Calculated properties

r²SCAN predicts that yttrium indium vanadium oxide (YInV2O8) [No. 119] (remark: signs depend on the cell's orientation) has a r13^ion of 1.25 pm/V and a r51^ion of -0.30 pm/V.
r²SCAN predicts that wurtzite GaP (remark: signs depend on the cell's orientation) has a r33^ion of 0.62 pm/V, a r13^ion of -0.09 pm/V and a r51^ion of -0.12 pm/V.
r²SCAN and r²SCAN+rVV10 predicts that Ag2GeSe2S [No. 36] (remark: signs depend on the cell's orientation) has a r33^ion of -3.42 pm/V, a r51^ion of 2.39 pm/V, a r23^ion of 1.72 pm/V, a r13^ion of 1.61 pm/V and a r42^ion of 0.59 pm/V.
r²SCAN gives CaZr(AsO4)2 [No. 119] (remark: signs depend on the cell's orientation) a r51^ion of 2.45 pm/V and a r13^ion of 1.66 pm/V.
r²SCAN predicts that BaMgF4 [Cmc21] (remark: signs depend on the cell's orientation) has a r33^ion of -0.92 pm/V, a r42^ion of 0.72 pm/V, a r13^ion of -0.60 pm/V, a r51^ion of 0.22 pm/V and a r23^ion of -0.25 pm/V.
r²SCAN predicts that BaCO3 [No. 160] (remark: signs depend on the cell's orientation) has a r22^ion of -1.24 pm/V, a r33^ion of 1.36 pm/V, a r13^ion of -0.58 pm/V and a r51^ion of -0.19 pm/V.
r²SCAN and r²SCAN+rVV10 predicts that W2MoSe2S4 [No. 156] (remark: signs depend on the cell's orientation) has a r33^ion of 0.00 pm/V, a r51^ion of -0.04 pm/V, a r13^ion of 0.00 pm/V and a r22^ion of 0.04 pm/V.
r²SCAN and r²SCAN+rVV10 predicts that rubidium mercury selenide (Rb6HgSe4) [No. 186] (remark: signs depend on the cell's orientation) has a r33^ion of -1.00 pm/V, a r13^ion of -0.59 pm/V and a r51^ion of -0.02 pm/V.
r²SCAN gives Ca4AsPO [I4mm] (remark: signs depend on the cell's orientation) a r13^ion of 1.32 pm/V, a r51^ion of 0.12 pm/V and a r33^ion of 0.11 pm/V.
r²SCAN and r²SCAN+rVV10 predicts that Ag2Al2TeSe3 [No. 5] (remark: signs depend on the cell's orientation) has a r32^ion of 0.90 pm/V, a r43^ion of 0.73 pm/V, a r52^ion of 0.54 pm/V, a r63^ion of 0.44 pm/V, a r12^ion of -0.77 pm/V and a r41^ion of 0.36 pm/V.
r²SCAN and r²SCAN+rVV10 predicts that CdInPSe [R3m] (remark: signs depend on the cell's orientation) has a r33^ion of 0.43 pm/V, a r22^ion of -0.39 pm/V, a r51^ion of 0.00 pm/V and a r13^ion of -0.11 pm/V.
r²SCAN predicts that ZnSiAsP [No. 9] (remark: signs depend on the cell's orientation) has a r23^ion of 0.23 pm/V, a r13^ion of -0.23 pm/V, a r42^ion of 0.24 pm/V, a r51^ion of -0.24 pm/V, a r11^ion of 0.03 pm/V and a r21^ion of 0.10 pm/V.
r²SCAN and r²SCAN+rVV10 gives CaAs2S4 [No. 1] (remark: signs depend on the cell's orientation) a r11^ion of 14.2 pm/V, a r33^ion of -10.6 pm/V, a r13^ion of 10.1 pm/V, a r31^ion of -6.92 pm/V, a r23^ion of -6.91 pm/V and a r22^ion of 2.70 pm/V.
r²SCAN and r²SCAN+rVV10 gives magnesium indium telluride (MgIn2Te4) [No. 82] (remark: signs depend on the cell's orientation) a r63^ion of -0.87 pm/V, a r41^ion of -0.59 pm/V, a r51^ion of 0.27 pm/V and a r13^ion of 0.24 pm/V.
r²SCAN gives Ag2GeS3 [No. 9] (remark: signs depend on the cell's orientation) a r11^ion of 4.10 pm/V, a r62^ion of -1.23 pm/V, a r21^ion of -1.46 pm/V, a r42^ion of 0.94 pm/V, a r23^ion of 0.09 pm/V and a r51^ion of 1.94 pm/V.
r²SCAN and r²SCAN+rVV10 predicts that CdSbP [No. 5] (remark: signs depend on the cell's orientation) has a r32^ion of -2.97 pm/V, a r52^ion of 1.39 pm/V, a r22^ion of -0.64 pm/V, a r61^ion of 0.13 pm/V, a r41^ion of 0.10 pm/V and a r63^ion of 0.17 pm/V.
r²SCAN and r²SCAN+rVV10 gives CdZn4Te4S [Imm2] (remark: signs depend on the cell's orientation) a r13^ion of 0.31 pm/V, a r51^ion of 0.23 pm/V, a r42^ion of -0.44 pm/V, a r23^ion of -0.19 pm/V and a r33^ion of 0.07 pm/V.
r²SCAN predicts that MgZrWO6 [P42nm] (remark: signs depend on the cell's orientation) has a r33^ion of -7.55 pm/V, a r51^ion of 2.13 pm/V and a r13^ion of 1.94 pm/V.
r²SCAN and r²SCAN+rVV10 predicts that Mg5Te4S [I-4m2] (remark: signs depend on the cell's orientation) has a r13^ion of -0.46 pm/V and a r51^ion of -0.54 pm/V.
r²SCAN gives magnesium zinc titanium oxide (MgZnTi2O6) [No. 146] (remark: signs depend on the cell's orientation) a r33^ion of -0.96 pm/V, a r11^ion of -1.01 pm/V, a r41^ion of -0.53 pm/V, a r13^ion of 0.36 pm/V, a r22^ion of -0.04 pm/V and a r51^ion of 0.08 pm/V.
r²SCAN and r²SCAN+rVV10 gives magnesium cadmium selenide (Mg3CdSe4) [No. 215] (remark: signs depend on the cell's orientation) a r41^ion of 0.00 pm/V.
r²SCAN predicts that strontium calcium palladium oxide (Sr7CaPd2O12) [No. 155] (remark: signs depend on the cell's orientation) has a r11^ion of -0.39 pm/V and a r41^ion of 0.22 pm/V.
r²SCAN predicts that barium niobium oxide (Ba6Nb2O11) [No. 1] (remark: signs depend on the cell's orientation) has a r22^ion of 0.92 pm/V, a r21^ion of 0.54 pm/V, a r32^ion of -0.38 pm/V, a r52^ion of 0.47 pm/V, a r61^ion of 0.39 pm/V and a r13^ion of 0.43 pm/V.
r²SCAN and r²SCAN+rVV10 gives MgHgSeS [No. 160] (remark: signs depend on the cell's orientation) a r22^ion of -5.11 pm/V, a r33^ion of 0.04 pm/V, a r51^ion of -3.11 pm/V and a r13^ion of -2.23 pm/V.